Computed values

Crystal & Space group & Case & Method & Remark & Result \\
\hline
rock-salt strontium monotelluride & Fm3̄m & +1.6% equibiaxial strain in (001), other strain components zero & MACE-MPA-0 (machine-learned potential) & - & lowest optical phonon at the zone centre (negative if imaginary) 96.53 cm⁻¹ \\
Mo₄S₃Se₄Te & Pm & - & PBE+D3(BJ) & - & volume 19.3 Å³/atom \\
Mg₂CdZnS₄ & R3̄m & - & mBJ & doubtful & hole mass (harmonic mean over directions) 1.320 m_e \\
L10 PtZn & - & +1% (001) biaxial strain & PET-OMat-S (machine-learned potential) & without LO-TO splitting & highest zone-center phonon frequency 186 cm-1 \\